Crystal & Case & Theory & Remark & Transition-state O–H bond length for the bond being broken [angstrom] & abs(ν_imag) at the TS, rigid slab [1/cm] & q_Bader(ads) at the TS [e] & ZPE correction to the forward barrier [eV] \\
\hline
the reaction CH3OH* → CH3O* + H* on Ru(0001) precovered with 1.9 (Cp) per nm² & 1.59 nm² cell & rev-vdW-DF2 & - & 1.40 & 1086 & -0.39 & -0.23 \\
bond-breaking step CH3OH* → CH3O* + H* on chlorine-precovered molybdenum (110), 5.3 Cl nm⁻² & 1.12 nm² of surface per periodic cell & rev-vdW-DF2 & the layer rearranges into a higher form than its reference, and a lower one may exist & 1.20 & 1089 & -0.35 & -0.19 \\
the reaction CH3OH* → CH3O* + H* on Si-terminated HfSi(210) (axes b < c < a) & - & rev-vdW-DF2 & - & 1.35 & 1127 & -0.51 & -0.19 \\
the reaction H2O* → OH* + H* on Rh(111) precovered with 11.9 F per nm² & 1.01 nm² cell & rev-vdW-DF2 & - & 1.69 & 768 & -0.08 & -0.22 \\
dissociation of adsorbed OH into adsorbed H and O on Al-terminated Ni2Al3(10-11) & - & rev-vdW-DF2 & - & 1.35 & 1355 & -1.92 & -0.18 \\
elementary step *CH3OH → *CH3O + *H on Ir(111) in the presence of 1.9 adsorbed MeCp per nm² & 1.61 nm² of surface per periodic cell & rev-vdW-DF2 & - & 1.41 & 995 & -0.25 & -0.17 \\